Task: estimate the r2SCAN+rVV10 result for Cd2 S4 Si1 (001) (space group I4̄2m).
Answer: surface energy per unit area 0.60 J m-2

Q: What does r2SCAN+rVV10 give for Ge1 K2 Mg1 Te4 (301) (space group I4̄2m)?
A: The surface energy per unit area is 0.41 J m-2.

Task: estimate the r2SCAN meta-GGA result for Hf1 Mo1 N2 (101̄3) (space group P6₃/mmc).
Answer: surface energy per unit area 0.31 J m-2

Q: What does r2SCAN meta-GGA give for Al4 Au3 Si2 Th2 (100) (space group Cmmm)?
A: The surface energy per unit area is 1.39 J m-2.